Relaxed structures from a DFT study of N on O's site near the interface of SiO2 on the polar faces of Al0.25Ga0.75N

They can include metastable forms and reference structures, such as a clean host or a free molecule. Learned potentials proposed many of the starting structures, and made any amorphous part.

A periodic cell (Al20Ga59H6N76O72Si33, charge -1), relaxed in r2SCAN:
266
Lattice="11.4786 0 0 -0.4415 11.4701 0 0.8757 -0.6175 24.9292" pbc="T T T"
N 8.522 7.169 0.477
N 9.452 4.13 0.68
N 0.209 6.423 0.741
N 5.454 7.925 0.725
N 4.66 11.031 0.656
N 1.939 0.274 0.837
N 1.093 3.33 0.839
N 6.276 4.884 0.776
N 3.326 5.682 0.802
N 10.449 1.093 0.906
N 7.277 1.889 0.882
N 10.822 9.534 0.866
N 7.812 10.31 0.874
N 4.182 2.639 0.997
N 2.369 8.752 1.123
Ga 8.076 5.389 1.246
Ga 10.337 7.686 1.249
Ga 11.211 4.661 1.336
Ga 7.242 8.492 1.324
Ga 6.823 0.071 1.384
Ga 3.774 0.788 1.363
Al 0.683 1.573 1.428
Ga 9.083 2.358 1.388
Al 5.049 6.168 1.413
Ga 1.961 6.98 1.426
Ga 4.132 9.262 1.365
Al 9.535 10.818 1.427
Ga 5.956 3.151 1.513
Ga 2.842 3.934 1.452
Al 1.113 9.974 1.45
N 8.077 5.428 3.25
N 10.312 7.7 3.242
N 6.814 0.082 3.337
N 3.755 0.824 3.336
N 0.677 1.621 3.307
N 9.024 2.379 3.343
N 11.207 4.658 3.291
N 5.046 6.202 3.324
N 7.206 8.462 3.286
N 9.472 10.777 3.314
N 5.953 3.186 3.433
N 2.853 3.958 3.395
N 1.988 6.923 3.419
N 4.205 9.223 3.375
N 1.079 10.008 3.358
Al 2.416 8.734 3.841
Ga 1.976 0.321 3.944
Ga 10.373 1.101 3.924
Ga 9.432 4.184 3.921
Al 6.361 4.958 3.933
Ga 0.184 6.443 3.925
Ga 8.555 7.2 3.907
Al 5.48 7.966 3.929
Ga 10.788 9.485 3.919
Ga 7.696 10.258 3.927
Ga 7.26 1.86 3.977
Ga 4.165 2.624 3.966
Ga 1.068 3.408 3.95
Al 3.305 5.705 3.967
Ga 4.622 11.009 3.978
N 6.365 4.953 5.836
N 5.461 7.998 5.837
N 2.434 8.723 5.836
N 1.968 0.34 5.883
N 10.354 1.097 5.871
N 7.231 1.825 5.922
N 4.152 2.632 5.915
N 1.022 3.427 5.893
N 9.475 4.195 5.881
N 3.28 5.725 5.869
N 0.199 6.428 5.901
N 8.554 7.226 5.87
N 10.786 9.494 5.865
N 7.654 10.295 5.897
N 4.634 11.005 5.942
Al 1.958 6.969 6.42
Al 6.801 0.076 6.504
Ga 3.732 0.83 6.51
Ga 0.641 1.614 6.499
Ga 9.018 2.383 6.463
Ga 5.934 3.172 6.499
Ga 2.809 3.935 6.474
Al 11.21 4.676 6.474
Ga 8.116 5.444 6.528
Ga 5.052 6.223 6.532
Ga 10.327 7.723 6.488
Ga 7.214 8.49 6.52
Al 4.168 9.236 6.455
Ga 1.089 10.009 6.457
Ga 9.458 10.772 6.47
N 1.952 6.946 8.339
N 6.79 0.099 8.404
N 0.668 1.572 8.445
N 9.005 2.376 8.39
N 2.827 3.904 8.413
N 11.205 4.651 8.362
N 10.3 7.76 8.437
N 4.206 9.219 8.382
N 1.089 10.085 8.438
N 9.464 10.764 8.411
N 3.694 0.877 8.467
N 5.891 3.219 8.461
N 8.061 5.431 8.489
N 5.089 6.233 8.528
N 7.164 8.47 8.489
Al 4.138 2.669 8.948
Ga 0.142 6.45 8.95
Ga 2.404 8.75 8.91
Ga 10.332 1.097 8.994
Ga 7.234 1.903 9.029
Ga 9.44 4.155 9.037
Ga 3.298 5.673 9.035
Ga 7.686 10.272 9.014
Ga 4.585 11.029 9.027
Al 1.973 0.357 9.059
Ga 1.053 3.381 9.062
Al 6.344 4.943 9.15
Ga 8.541 7.228 9.121
Ga 10.806 9.528 9.084
Al 5.447 7.998 9.159
N 4.096 2.729 10.783
N 2.382 8.68 10.848
N 10.316 1.117 10.902
N 0.172 6.481 10.881
N 7.713 10.284 10.933
N 1.997 0.384 11.014
N 7.272 1.913 10.98
N 1.006 3.306 11.012
N 9.449 4.099 10.953
N 3.221 5.716 11.027
N 4.545 11.018 11.025
N 6.326 4.933 11.117
N 8.558 7.235 11.062
N 10.847 9.572 11.09
Al 1.895 6.949 11.169
N 5.361 8.076 11.158
Ga 6.808 0.11 11.511
Ga 3.808 0.996 11.484
Ga 11.213 4.673 11.543
Ga 9.454 10.824 11.536
Al 0.565 1.536 11.585
Al 9.032 2.365 11.572
Ga 5.835 3.083 11.571
Al 3.957 9.329 11.645
Ga 1.197 10.038 11.589
Ga 2.767 3.892 11.663
Ga 8.172 5.404 11.671
Ga 7.238 8.53 11.687
Ga 4.98 6.218 11.815
Ga 10.353 7.734 11.754
O 5.09 2.005 13.018
O 2.619 9.746 13.087
O 11.718 0.97 13.211
H 2.818 3.804 13.183
O 6.948 -0.082 13.28
O 9.302 2.131 13.268
O 11.371 5.163 13.283
H 10.559 7.858 13.267
O 8.671 5.261 13.396
O 7.556 8.899 13.456
O 4.934 6.097 13.652
O 9.093 11.037 13.76
Si 10.293 1.085 13.978
Si 7.513 10.397 14.026
Si 10.062 5.263 14.203
Si 5.202 2.332 14.612
O 6.35 3.496 14.749
O 3.219 7.743 14.687
Si 2.938 9.325 14.67
O 4.325 10.122 14.845
Si 4.085 6.395 14.989
O 3.717 2.732 15.118
O 10.134 4.028 15.236
O 10.052 6.582 15.183
O 2.957 5.247 15.264
O 5.669 1.083 15.498
O 10.603 1.477 15.516
O 6.887 10.454 15.527
O 1.131 3.246 15.678
Si 2.669 3.749 15.814
O 1.78 9.625 15.761
Si 5.359 10.973 15.758
O 7.691 5.64 15.886
Si 11.044 2.975 16.018
Si 7.079 4.124 16.064
Si 8.886 6.714 16.278
O 4.973 6.607 16.369
O 8.548 8.306 16.494
O 10.766 9.787 16.538
O 8.101 3.06 16.731
O 5.874 4.289 17.142
Si 0.794 9.425 17.057
O 4.842 10.694 17.242
Si 9.357 9.471 17.301
O 2.972 3.731 17.382
O 10.596 3.105 17.582
O 8.474 10.802 17.598
Si 5.498 5.767 17.691
O 9.384 6.227 17.741
O 0.753 7.891 17.65
Si 9.035 3.012 18.071
O 1.272 10.486 18.209
O 6.826 6.292 18.511
Si 3.001 4.607 18.721
O 4.286 5.604 18.741
Si 5.282 -0.27 18.765
O 1.671 5.539 18.78
O 9.806 8.995 18.788
Si 8.376 0.106 18.939
O 8.868 1.633 18.871
Si 8.35 5.815 18.92
O 4.4 1.081 18.959
Si 1.194 7.075 19.013
O 6.795 0.105 19.118
O 8.528 4.205 19.059
O 2.5 7.908 19.443
O 4.308 9.91 19.57
Si 1.57 -0.416 19.748
O 3.161 3.466 19.848
O 2.061 1.106 19.97
Si 3.491 1.891 20.052
O 11.501 6.955 20.158
Si 9.846 9.888 20.154
O 8.522 10.796 20.233
O 11.063 10.943 20.171
O 8.832 6.542 20.269
Si 3.171 9.069 20.335
O 1.996 10.112 20.733
Si 10.132 7.162 21.018
O 9.969 8.754 21.274
O 4.317 1.881 21.436
O 3.751 8.319 21.605
O 5.795 -0.223 22.119
O 10.049 6.499 22.521
Si 5.223 1.198 22.581
O 1.745 7.287 23.14
Si 3.199 8.001 23.093
O 6.148 8.68 23.157
O 1.653 0.212 23.318
O 10.48 1.925 23.348
O 6.378 2.061 23.322
O 11.468 4.398 23.284
O 5.41 4.459 23.279
O 8.809 4.011 23.383
O 7.359 6.284 23.425
O 2.76 4.586 23.456
O 8.179 -0.534 23.63
N 4.411 6.859 23.647
O 8.694 8.351 23.576
O 10.307 10.314 23.619
Ga 5.98 10.399 23.587
Ga 7.017 3.792 23.744
Ga 1.262 5.606 23.71
Si 8.926 6.773 23.673
O 3.004 9.574 23.651
O 4.137 0.729 23.755
Si 10.282 3.456 23.788
Ga 11.43 0.494 23.855
Si 4.159 5.182 23.927
Si 6.071 7.282 23.868
Si 2.966 -0.376 23.995
Si 8.839 9.868 24.031
H 2.051 2.786 24.748
H 8.101 1.228 24.787
H 11.704 8.986 24.771
H 5.128 2.049 24.91

A periodic cell (Al20Ga59H6N76O72Si33, net moment 1 μB), relaxed in r2SCAN:
266
Lattice="11.4786 0 0 -0.4415 11.4701 0 0.8757 -0.6175 24.9292" pbc="T T T"
N 8.52 7.168 0.47
N 4.664 11.031 0.647
N 9.448 4.131 0.67
N 0.207 6.424 0.72
N 5.455 7.927 0.732
N 1.936 0.286 0.839
N 1.092 3.333 0.83
N 6.27 4.886 0.767
N 3.325 5.677 0.807
N 10.823 9.53 0.845
N 10.449 1.095 0.896
N 7.276 1.892 0.873
N 7.814 10.309 0.869
N 4.185 2.639 0.981
N 2.394 8.738 1.109
Ga 8.073 5.387 1.243
Ga 10.328 7.681 1.242
Ga 11.203 4.657 1.327
Ga 7.259 8.491 1.326
Ga 6.834 0.078 1.38
Ga 3.781 0.796 1.357
Al 0.674 1.583 1.426
Ga 9.083 2.36 1.384
Al 5.055 6.162 1.42
Ga 1.943 6.914 1.436
Ga 4.205 9.286 1.386
Al 1.082 10.011 1.42
Al 9.534 10.823 1.42
Ga 5.959 3.154 1.509
Ga 2.843 3.917 1.452
N 8.079 5.426 3.243
N 10.313 7.697 3.229
N 6.817 0.076 3.329
N 3.761 0.824 3.325
N 0.682 1.612 3.301
N 9.028 2.376 3.335
N 11.214 4.659 3.28
N 5.048 6.201 3.322
N 7.204 8.463 3.281
N 1.117 9.97 3.315
N 9.487 10.771 3.304
N 5.955 3.185 3.426
N 2.853 3.961 3.387
N 1.996 6.951 3.396
N 4.181 9.215 3.361
Ga 1.987 0.316 3.934
Ga 10.376 1.099 3.927
Ga 9.435 4.182 3.921
Al 6.366 4.954 3.937
Ga 0.179 6.442 3.927
Ga 8.555 7.197 3.909
Al 5.483 7.96 3.933
Al 2.423 8.731 3.941
Ga 10.797 9.475 3.911
Ga 7.705 10.257 3.93
Ga 7.264 1.859 3.978
Ga 4.17 2.627 3.969
Ga 1.07 3.404 3.953
Al 3.311 5.704 3.968
Ga 4.626 11.017 3.981
N 6.367 4.954 5.834
N 5.461 8.002 5.832
N 1.972 0.33 5.867
N 10.359 1.095 5.866
N 7.234 1.824 5.916
N 4.154 2.631 5.909
N 1.026 3.424 5.888
N 9.479 4.195 5.874
N 3.277 5.729 5.861
N 0.208 6.428 5.891
N 8.56 7.226 5.866
N 2.439 8.721 5.864
N 10.8 9.493 5.85
N 7.661 10.294 5.892
N 4.638 11 5.935
Al 1.96 6.96 6.447
Al 6.807 0.076 6.508
Ga 3.734 0.828 6.513
Ga 0.646 1.61 6.5
Ga 9.022 2.382 6.466
Ga 5.938 3.171 6.504
Ga 2.812 3.934 6.479
Al 11.214 4.673 6.477
Ga 8.119 5.443 6.532
Ga 5.054 6.223 6.539
Ga 10.333 7.724 6.493
Ga 7.22 8.491 6.525
Al 4.18 9.238 6.483
Ga 1.087 10.015 6.485
Ga 9.465 10.77 6.472
N 1.956 6.946 8.348
N 6.795 0.098 8.402
N 0.676 1.569 8.441
N 9.011 2.375 8.388
N 2.832 3.906 8.411
N 11.21 4.653 8.36
N 10.307 7.761 8.435
N 4.211 9.221 8.393
N 1.095 10.086 8.448
N 9.472 10.761 8.407
N 3.698 0.876 8.462
N 5.895 3.219 8.459
N 8.066 5.431 8.487
N 5.091 6.234 8.526
N 7.168 8.47 8.487
Ga 2.409 8.748 8.932
Ga 10.338 1.094 8.999
Ga 7.24 1.902 9.033
Al 4.142 2.668 8.952
Ga 9.445 4.154 9.04
Ga 3.301 5.672 9.05
Ga 0.146 6.449 8.964
Ga 7.693 10.272 9.02
Ga 4.59 11.034 9.042
Al 1.981 0.36 9.075
Ga 1.057 3.381 9.066
Ga 8.547 7.228 9.125
Ga 10.809 9.529 9.102
Al 6.349 4.943 9.153
Al 5.453 7.998 9.171
N 4.101 2.73 10.782
N 10.322 1.116 10.903
N 0.176 6.482 10.888
N 2.385 8.679 10.863
N 7.72 10.285 10.934
N 2.007 0.388 11.022
N 7.276 1.914 10.982
N 1.01 3.307 11.012
N 9.453 4.099 10.952
N 3.225 5.717 11.032
N 4.549 11.022 11.03
N 6.331 4.934 11.116
N 8.563 7.236 11.062
N 10.853 9.574 11.099
Al 1.898 6.949 11.196
N 5.367 8.076 11.16
Ga 6.814 0.109 11.514
Ga 3.82 1.004 11.512
Al 0.57 1.537 11.591
Al 9.037 2.365 11.574
Ga 5.839 3.084 11.572
Ga 11.216 4.671 11.55
Ga 1.204 10.044 11.607
Ga 9.458 10.826 11.556
Ga 2.77 3.891 11.667
Ga 8.177 5.404 11.673
Ga 7.244 8.531 11.691
Al 3.963 9.333 11.655
Ga 4.986 6.218 11.821
Ga 10.356 7.735 11.764
O 5.081 1.995 13.013
O 2.619 9.765 13.092
O 11.722 0.966 13.213
H 2.819 3.799 13.186
O 6.95 -0.086 13.281
O 9.307 2.13 13.268
O 11.377 5.163 13.287
H 10.561 7.861 13.277
O 8.676 5.261 13.395
O 7.563 8.896 13.457
O 4.937 6.091 13.653
O 9.098 11.035 13.749
Si 10.298 1.085 13.981
Si 7.518 10.394 14.027
Si 10.065 5.261 14.206
Si 5.197 2.328 14.611
O 6.349 3.49 14.739
O 3.207 7.737 14.661
Si 2.94 9.322 14.671
O 4.338 10.101 14.845
Si 4.079 6.394 14.984
O 3.713 2.73 15.114
O 10.131 4.023 15.234
O 10.054 6.58 15.186
O 2.954 5.245 15.262
O 5.663 1.075 15.49
O 10.602 1.473 15.52
O 6.894 10.456 15.529
O 1.128 3.243 15.678
Si 2.665 3.746 15.812
O 1.788 9.623 15.767
Si 5.362 10.968 15.753
O 7.689 5.641 15.881
Si 11.042 2.974 16.021
Si 7.074 4.125 16.055
Si 8.884 6.714 16.276
O 4.963 6.619 16.364
O 8.549 8.307 16.491
O 10.769 9.785 16.54
O 8.093 3.061 16.729
O 5.862 4.295 17.126
Si 0.796 9.424 17.057
O 4.841 10.697 17.237
Si 9.357 9.469 17.299
O 2.968 3.728 17.38
O 10.59 3.107 17.583
O 8.476 10.801 17.599
Si 5.491 5.771 17.68
O 9.378 6.23 17.742
O 0.76 7.891 17.655
Si 9.028 3.014 18.067
O 1.273 10.481 18.216
O 6.817 6.293 18.506
Si 2.999 4.609 18.714
O 4.28 5.61 18.734
Si 5.284 -0.268 18.759
O 1.667 5.537 18.784
O 9.807 8.992 18.788
Si 8.375 0.108 18.936
O 8.864 1.635 18.871
Si 8.339 5.814 18.915
O 4.396 1.077 18.97
Si 1.185 7.07 19.015
O 6.794 0.105 19.12
O 8.518 4.204 19.058
O 2.486 7.9 19.477
O 4.313 9.903 19.559
Si 1.564 -0.409 19.746
O 3.163 3.471 19.847
O 2.043 1.117 19.958
Si 3.475 1.894 20.043
O 11.49 6.948 20.158
Si 9.841 9.885 20.152
O 8.521 10.799 20.234
O 11.064 10.933 20.187
O 8.816 6.537 20.271
Si 3.167 9.083 20.322
O 2.009 10.137 20.739
Si 10.118 7.161 21.007
O 9.954 8.75 21.276
O 4.276 1.874 21.447
O 3.755 8.361 21.616
O 5.814 -0.206 22.101
O 10.042 6.499 22.519
Si 5.209 1.2 22.567
O 1.718 7.272 23.106
Si 3.158 8.001 23.061
O 6.123 8.678 23.155
O 1.649 0.216 23.316
O 10.45 1.914 23.346
O 6.331 2.097 23.32
O 11.461 4.376 23.267
O 5.414 4.541 23.267
O 8.796 4.018 23.378
O 7.345 6.293 23.433
O 2.754 4.593 23.454
O 8.19 -0.53 23.625
O 8.676 8.351 23.575
O 10.318 10.301 23.624
Ga 5.996 10.408 23.56
Ga 7.004 3.814 23.731
Ga 1.238 5.593 23.679
Si 8.919 6.774 23.663
N 4.357 6.904 23.727
O 2.937 9.521 23.744
Ga 11.419 0.494 23.84
O 4.151 0.682 23.751
Si 10.265 3.449 23.776
Si 4.141 5.195 23.94
Si 6.064 7.291 23.882
Si 2.951 -0.379 23.999
Si 8.844 9.865 24.025
H 2.048 2.781 24.738
H 11.679 8.99 24.749
H 8.107 1.233 24.778
H 5.145 2.054 24.894

A periodic cell (Al20Ga59H6N76O72Si33, charge +2, net moment 1 μB), relaxed in r2SCAN:
266
Lattice="11.4786 0 0 -0.4415 11.4701 0 0.8757 -0.6175 24.9292" pbc="T T T"
N 8.528 7.164 0.473
N 4.671 11.027 0.644
N 9.457 4.128 0.675
N 0.215 6.419 0.728
N 5.462 7.926 0.728
N 1.944 0.281 0.838
N 1.1 3.331 0.833
N 6.278 4.883 0.769
N 3.332 5.676 0.807
N 10.831 9.524 0.85
N 10.458 1.092 0.901
N 7.285 1.888 0.873
N 7.822 10.305 0.876
N 4.194 2.635 0.981
N 2.402 8.734 1.114
Ga 8.081 5.382 1.236
Ga 10.336 7.676 1.238
Ga 3.788 0.792 1.346
Ga 11.212 4.652 1.326
Ga 7.266 8.488 1.319
Ga 6.84 0.074 1.372
Al 0.684 1.58 1.421
Ga 9.091 2.355 1.379
Ga 2.852 3.914 1.444
Al 5.063 6.16 1.411
Ga 1.952 6.91 1.433
Ga 4.213 9.283 1.377
Al 1.09 10.008 1.416
Al 9.544 10.819 1.416
Ga 5.968 3.149 1.502
N 8.09 5.422 3.248
N 10.325 7.693 3.238
N 6.828 0.072 3.33
N 3.77 0.819 3.324
N 0.693 1.607 3.303
N 9.039 2.37 3.339
N 11.225 4.655 3.289
N 5.058 6.198 3.32
N 7.216 8.458 3.284
N 1.126 9.967 3.32
N 9.5 10.767 3.31
N 5.966 3.178 3.426
N 2.865 3.956 3.387
N 2.006 6.947 3.405
N 4.192 9.212 3.361
Ga 1.998 0.313 3.924
Ga 10.388 1.095 3.917
Ga 1.084 3.397 3.941
Ga 9.444 4.175 3.909
Al 6.374 4.948 3.923
Ga 0.191 6.438 3.919
Ga 8.565 7.192 3.898
Al 5.493 7.956 3.918
Al 2.436 8.729 3.928
Ga 10.808 9.471 3.904
Ga 7.715 10.254 3.916
Ga 7.274 1.853 3.968
Ga 4.18 2.62 3.956
Al 3.324 5.698 3.956
Ga 4.637 11.013 3.97
N 6.375 4.945 5.83
N 5.474 7.998 5.827
N 1.983 0.326 5.87
N 10.373 1.09 5.872
N 7.247 1.818 5.918
N 4.164 2.624 5.908
N 1.041 3.415 5.887
N 9.49 4.184 5.876
N 3.293 5.721 5.859
N 0.222 6.424 5.91
N 8.573 7.22 5.876
N 2.454 8.72 5.866
N 10.812 9.487 5.864
N 7.675 10.291 5.894
N 4.651 10.997 5.936
Al 1.985 6.958 6.425
Al 6.819 0.071 6.496
Ga 3.747 0.823 6.5
Ga 0.66 1.605 6.492
Ga 9.032 2.371 6.454
Ga 5.947 3.16 6.485
Ga 2.826 3.926 6.462
Al 11.226 4.657 6.452
Ga 8.127 5.428 6.501
Ga 5.069 6.219 6.515
Ga 10.343 7.719 6.475
Ga 7.228 8.491 6.499
Al 4.198 9.236 6.466
Ga 1.105 10.013 6.464
Ga 9.475 10.77 6.455
N 11.225 4.635 8.35
N 1.993 6.948 8.344
N 6.813 0.087 8.404
N 9.023 2.364 8.392
N 2.844 3.898 8.409
N 4.233 9.216 8.389
N 9.488 10.761 8.416
N 3.707 0.867 8.461
N 0.689 1.566 8.452
N 5.903 3.202 8.454
N 8.068 5.413 8.475
N 5.111 6.234 8.517
N 10.321 7.751 8.474
N 7.18 8.469 8.482
N 1.111 10.084 8.456
Al 4.152 2.655 8.94
Ga 0.2 6.422 8.869
Ga 2.439 8.757 8.915
Ga 10.355 1.096 8.996
Ga 7.248 1.892 9.02
Ga 9.455 4.145 9.005
Ga 3.336 5.656 9.024
Ga 10.834 9.549 9.04
Ga 7.707 10.266 9.009
Ga 4.601 11.031 9.023
Al 1.996 0.36 9.075
Ga 1.076 3.373 9.057
Al 6.343 4.924 9.124
Ga 8.518 7.203 9.053
Al 5.47 7.995 9.16
N 4.102 2.717 10.778
N 0.244 6.467 10.832
N 10.342 1.104 10.916
N 9.462 4.106 10.93
N 2.425 8.69 10.857
N 7.753 10.265 10.934
N 2.007 0.381 11.037
N 7.289 1.898 10.988
N 1.014 3.324 11.03
N 3.261 5.708 11.019
N 4.56 11.019 11.014
N 6.316 4.916 11.09
Al 1.967 6.958 11.135
N 8.562 7.197 11.058
N 5.414 8.078 11.183
N 10.875 9.535 11.204
Ga 10.367 7.698 11.293
Ga 6.821 0.091 11.491
Ga 3.831 0.992 11.511
Al 9.049 2.366 11.545
Ga 11.217 4.677 11.51
Al 0.586 1.545 11.607
Ga 5.838 3.062 11.564
Ga 8.135 5.346 11.616
Ga 1.263 10.04 11.638
Ga 9.465 10.832 11.575
Ga 2.798 3.89 11.662
Ga 7.274 8.541 11.716
Al 4.005 9.336 11.664
Ga 5.005 6.216 11.826
O 5.085 1.974 13.015
O 2.641 9.757 13.106
O 6.899 -0.292 13.235
O 11.729 1.045 13.249
H 2.832 3.82 13.184
O 11.133 5.457 13.184
O 9.337 2.26 13.254
O 8.464 5.181 13.396
O 7.864 8.867 13.473
O 4.978 6.154 13.661
O 9.528 -0.322 13.765
Si 10.296 1.196 13.986
Si 7.575 10.372 14.037
Si 9.867 5.268 14.123
H 9.349 7.55 14.438
Si 5.162 2.289 14.619
O 3.175 7.719 14.689
Si 2.921 9.308 14.7
O 6.281 3.479 14.788
O 4.326 10.056 14.912
Si 4.092 6.401 14.988
O 9.695 6.817 14.997
O 3.673 2.67 15.129
O 2.997 5.218 15.215
O 10.175 4.307 15.344
O 5.688 1.033 15.456
O 10.541 1.656 15.511
O 6.914 10.412 15.515
O 1.109 3.338 15.67
O 1.717 9.611 15.741
Si 2.678 3.75 15.817
Si 5.381 10.934 15.773
O 7.59 5.64 15.87
Si 11.034 3.117 16.055
Si 7.001 4.098 16.103
O 4.958 6.607 16.383
Si 8.64 6.762 16.378
O 10.686 9.739 16.518
O 8.412 8.35 16.568
O 8.107 3.104 16.733
Si 0.736 9.421 17.051
O 5.838 4.286 17.206
O 4.92 10.703 17.275
O 2.98 3.764 17.38
Si 9.296 9.511 17.351
O 10.582 3.208 17.609
O 0.709 7.886 17.639
O 8.43 10.846 17.631
Si 5.462 5.78 17.722
O 9.35 6.216 17.698
Si 9.025 3.047 18.095
O 1.195 10.495 18.189
O 6.828 6.326 18.48
Si 2.982 4.622 18.735
Si 5.287 -0.235 18.79
O 1.652 5.554 18.773
O 4.265 5.63 18.78
O 9.765 9.018 18.815
O 4.37 1.095 18.942
O 8.89 1.666 18.884
Si 8.334 5.828 18.944
Si 8.355 0.154 18.989
Si 1.184 7.091 19.007
O 8.496 4.227 19.084
O 6.779 0.192 19.179
O 2.495 7.934 19.406
O 4.311 9.935 19.579
Si 1.535 -0.399 19.734
O 2.028 1.121 19.942
O 3.136 3.475 19.851
Si 3.459 1.897 20.043
O 11.5 6.982 20.16
Si 9.821 9.913 20.188
O 11.036 10.964 20.186
O 8.838 6.582 20.254
Si 3.157 9.092 20.309
O 8.499 10.823 20.269
O 1.976 10.128 20.706
Si 10.138 7.186 21.026
O 9.961 8.772 21.297
O 4.275 1.865 21.433
O 3.721 8.342 21.596
O 5.819 -0.204 22.096
O 10.045 6.499 22.516
Si 5.21 1.201 22.563
O 1.71 7.271 23.116
Si 3.151 7.999 23.058
O 6.124 8.675 23.139
O 1.653 0.214 23.312
O 6.33 2.102 23.314
O 11.464 4.376 23.27
O 5.422 4.549 23.265
O 10.447 1.911 23.352
O 8.804 4.027 23.386
O 7.35 6.29 23.428
O 2.76 4.588 23.455
Ga 6.002 10.403 23.55
O 8.195 -0.536 23.631
O 8.68 8.346 23.582
O 10.325 10.298 23.635
O 4.154 0.683 23.748
Ga 7.009 3.814 23.727
Ga 1.245 5.587 23.683
Si 8.922 6.768 23.667
N 4.356 6.907 23.725
O 2.945 9.522 23.735
Ga 11.425 0.494 23.84
Si 10.27 3.447 23.779
Si 4.146 5.195 23.937
Si 6.066 7.291 23.874
Si 2.955 -0.38 23.994
Si 8.85 9.861 24.032
H 2.055 2.781 24.74
H 8.119 1.229 24.778
H 11.687 8.983 24.754
H 5.154 2.051 24.893
